DFT results

SCAN+rVV10 gives a nanosheet of orthorhombic SiTe (Cmc2_1, orthorhombic) (thickness of 3 layers) a cleaving energy of 0.28 J/m2.
optB88-vdW predicts that a sheet of RuI3 (R-3) (2 layers) has a cleaving energy of 0.32 J/m2.
r²SCAN+rVV10 gives a sheet of InAlS3 (Cmc21) (3 layers) a cleaving energy of 0.28 J/m2.
r²SCAN+D3(BJ) predicts that a nanosheet of monoclinic S3SbSc (P2_1/m, monoclinic) (thickness of 2 layers) has a cleaving energy of 0.30 J/m2.
LDA gives a nanosheet of rhombohedral AlCl6Sc (R3, rhombohedral) (1L) a cleaving energy of 0.16 J/m2.
SevenNet-0+D3(BJ) (machine-learned potential) gives a nanosheet of monoclinic GeO6Pd2 (C2/m, monoclinic) (thickness of 3 layers) a cleaving energy of 0.24 J/m2.
PET-OMAD-S+D3(BJ) (machine-learned potential) predicts that a nanosheet of triclinic ClHgTe (P-1, triclinic) (thickness of 2 layers) has a cleaving energy of 0.59 J/m2.
LDA predicts that a sheet of CoSBr (C2/m) (1 layer) has a cleaving energy of 0.29 J/m2.
rVV10 gives a sheet of VTeSe4 (C2/m) (3 layers) a cleaving energy of 0.42 J/m2.
HSE06+D3 predicts that a nanosheet of trigonal Hf2S6Sn (P-31m, trigonal) (thickness of 3 layers) has a cleaving energy of 0.24 J/m2.
rVV10 gives a nanosheet of monoclinic OSSb2Se (C2/m, monoclinic) (1L) a cleaving energy of 0.46 J/m2.
r²SCAN+rVV10 gives a nanosheet of monoclinic BiSbSnTe4 (P2/m, monoclinic) (thickness of 2 layers) a cleaving energy of 0.29 J/m2.